First-principles data

DD-r2SCAN predicts that Ag on the Zn site (AgZn) in zinc blende ZnS (F-43m) (charge-state-specific ground-state geometry) (remark: not checked against measurements) has a relaxation volume in charge state +1 with the Fermi level at the valence band maximum of 8.1 Å³, a relaxation volume for q = +1, E_F at the CBM of 18.0 Å³, a lower bound over defect orientations of the formation energy change per unit tensile biaxial strain in the (001) plane, charge +1, Fermi level at VBM of -61 meV/%, a maximum dE_f/dε over defect orientations for biaxial tensile strain in the (001) plane, q = +1, E_F at the VBM of -18 meV/%, a strain derivative of the defect formation energy for uniaxial stress along [110] (tensile strain positive), charge state +1, E_F at the VBM, minimum over defect orientations of -59 meV/% and a maximum strain derivative of the defect formation energy over orientations, uniaxial tension along [110], charge state +1, Fermi level at the VBM of -4 meV/%.
r2SCAN+rVV10 predicts that the band of the symmetric W-N stretch of N bonded to two C and two W (mixed with the motion of the slab's own bonds; one mode per cell) at the reacting site after the step SiMe3(NMe2) → SiMe3* + NMe2* on uncovered (110) face of tungsten (supercell cross-section 1.1 nm²) (remark: not checked against measurements; the product may have lower forms) has an absolute IR intensity A per cell (E-field perpendicular to the surface) of 1.1 km/mol.
r2SCAN ΔSCF on r2SCAN+rVV10 geometries gives an O atom (bonded to C, and to 2 Zn of the surface) of intact adsorbed acetic acid on fluorinated hexagonal (wurtzite) ZnO(10-10) with a surface F density of 11.9 nm⁻² (at a coverage of 0.75/nm²) (remark: not checked against measurements; the surface is metastable, as it has a lower form) an O 1s binding energy shift relative to O bonded to C in gas-phase AcOH of 0.59 eV, an initial-state contribution to the oxygen 1s chemical shift from oxygen bonded to carbon in AcOH vapour of 2.43 eV and a final-state effect on the O 1s core-electron binding energy shift from O bonded to C in gaseous AcOH of -1.84 eV.
r2SCAN with HSE06 band edges gives Rh on Zn's site in Zn4SeS3 (P-43m) (an ordered alloy, in the growth that favours it most, with chemical potentials relative to the elements of -0.14 eV for Rh and -0.94 eV for Zn) (remark: not checked against measurements) a formation energy with the Fermi level at midgap of 1.72 eV.
PBEsol on HSE06 geometries gives W on the Hf site adjacent to Sn on the Hf site (WHf–SnHf) in monoclinic hafnium dioxide (P2_1/c) (charge +1, spin 1/2, about C1 symmetry, nucleus: Hf with 7 O at 2.03 to 2.24 Å, 3.29 Å from the atom with the most spin) (remark: hardly checked against measurements for such a metal; the isotropic part lacks core polarization) a Hf-177 isotropic HFCC of 6.97 MHz and a ¹⁷⁷Hf anisotropic hyperfine parameter b (A∥ = a + 2b) of 0.41 MHz.
DD-PBE0 on HSE06 geometries gives Ge on Si's site next to interstitial K in α-quartz SiO2 (P3221) (charge 0, spin 1/2, about C1 symmetry, nucleus: O with 2 Si at 1.60 to 1.63 Å, 4.32 Å from the atom with the most spin) (remark: this charge is never the stable one) a ¹⁷O isotropic hyperfine coupling constant of -4.84 MHz, an electron–nuclear dipolar coupling constant T for ¹⁷O (A∥ = A_iso + 2T) of -1.61 MHz, an eQV_zz/h at the ¹⁷O nucleus of -5.04 MHz and a net spin within the atom's Voronoi cell of 0.009 electrons.
BEEF-vdW on rev-vdW-DF2 geometries predicts that an ordered monolayer of the thiol C12H23F3S (R-SH → RS* + ½ H2, R = 12,12,12-trifluorododecyl) on clean Ir(111) single-crystal surface (remark: this kind of calculation missed its lab check) has an optimal packing density among 3.14, 3.93 and 4.49 (lowest energy per molecule) of 3.93 molecules/nm².
r²SCAN predicts that an H atom (neighbours Zn at 1.72 Å (which has 3 O), In at 1.84 Å (4 O); nearest O at 2.89 and 2.90 Å) at an O vacancy holding two H (charge 0; as two H on metals; the missing O was bonded to 1 In, 1 Ga and 1 Zn; nearest metals Ga at 1.7 Å, Zn at 2.0 Å, In at 2.6 Å, Zn at 3.0 Å and In at 3.6 Å) in InGaZnO4 (amorphous, low density, 5.24 g/cm³) (remark: such values missed their lab check, which had only other elements; a learned potential made the glass; includes a lasting rearrangement of the glass) has a quadrupolar coupling C_Q(²H) of 0.064 MHz and an EFG asymmetry parameter η of 0.30.
r2SCAN+rVV10 gives the etch step (*Si)2(*SiF)SiF → the surface without it + SiF2(g) (SiF2 leaving, with its neighbour's F; doped with P; P in place of a subsurface Si, two bonds from the site) on Si(100)-(2×1):F with one F per dimer atom (supercell cross-section 1.18 nm²) (remark: this method missed its lab check on desorption; a state is metallic, and so sensitive to the k-mesh; for the first to leave a perfect terrace; for very heavy doping, and the dopant's effect is uncertain by about 0.1 eV) a ΔE_r (final state: separated products) of 4.32 eV.
rev-vdW-DF2 gives the reaction Rh(acac)2* + O* → Rh(CH3C(O)CHC(CH2)O)(acac)* + OH* on Rh(100) (acac: acetylacetonate) (remark: this method puts whole depositions too far uphill) a ΔE of reaction with adsorbates at infinite separation of -0.41 eV.
r2SCAN ΔSCF on r2SCAN+rVV10 geometries predicts that an F atom (bonded to Xe, and to Ga of the surface) of intact adsorbed XeF2 on pristine GaN(10-10) (at a coverage of 1.01/nm²) (remark: its lab check passed, but had no case like this; at best metastable, as a reacted form is lower; less sure, as electrons probably drifted into a level that the hole pulls down) has a F 1s binding energy (referenced to the vacuum level of the adsorbate-free surface, calibrated to one measured line) of 689.64 eV.
r2SCAN+rVV10 predicts that Lu-substituted Pbca Hf0.5Zr0.5O2 (antipolar orthorhombic), Lu/(all cations) = 6.25%, compensating O vacancy site fraction = 1.56% (in-plane cell vectors of the polar phase's (111) plane scaled by +2% biaxial strain, own orientation of lowest energy, one special quasi-random Hf15Zr15Lu2O63 cell) has a mean atomic charge of Lu from Bader analysis of 2.21 e, a mean atomic charge of Hf from Bader analysis of 2.73 e, a mean atomic charge of Zr from Bader analysis of 2.69 e and a mean atomic charge of O from Bader analysis of -1.36 e.